Calculated properties

formula, symmetry, system, functional, median optical transition energy [eV]
Sr2MgCl6, No. 12, -, r2SCAN meta-GGA, 10.13
SbNO2F6, No. 65, at 8 GPa, r²SCAN+D3(BJ), 11.43